Calculated properties

We ran r2SCAN+rVV10 on K4OI2 [I4/mmm] and found that its theoretical smallest direct gap is 1.74 eV.
When hexagonal RbHfS$_{2}$ (rubidium hafnium sulfide) [No. 194] is calculated with r2SCAN+rVV10, the formation energy is -1.68 eV per atom.
When tetragonal BeCN$_{2}$ [No. 119] is calculated with HSE06 hybrid DFT, the atomic volume is 9.5 Å³/atom.
When half-Heusler RuSbV [No. 216] is calculated with r2SCAN meta-GGA, the low-frequency dielectric constant is 48.6.
We ran r2SCAN meta-GGA on trigonal NaBi$_{3}$Te$_{2}$ (sodium bismuth telluride) [No. 164] and found that its net spin moment is 0.00 μB per atom.
When Li2TlLuO4 [I-4m2] is calculated with r2SCAN meta-GGA (remark: without LO-TO splitting), the highest Γ-point phonon frequency is 505 cm-1.
We ran HSE06 hybrid DFT on cubic IrPS [No. 198] and found that its theoretical VBM–CBM gap is 2.71 eV.
We ran HSE06 hybrid DFT on cubic Cs$_{2}$KYF$_{6}$ (cesium potassium yttrium fluoride) [No. 225] and found that its theoretical smallest direct gap is 8.61 eV, its ρ is 3.91 g/cm³ and its formation energy with respect to competing phases is -16 meV atom⁻¹.
When hexagonal intermetallic LiBaAu [No. 187] is calculated with DFT (PBE), the net spin moment is 0.00 μB per atom.
We ran r2SCAN meta-GGA on tetragonal KCuF$_{2}$ (potassium copper fluoride) [No. 121] and found that its net spin moment is 0.00 μB per atom.
When rhombohedral AsF$_{6}$In [No. 148] is calculated with r2SCAN+rVV10, the ρ is 4.37 g/cm³, the formation energy with respect to competing phases is 281 meV atom⁻¹ and the E$_{coh}$ per atom is 3.67 eV per atom.
When tetragonal intermetallic Ca$_{4}$PdCd$_{3}$ [No. 123] is calculated with r2SCAN meta-GGA, the net spin moment is 0.00 μB per atom.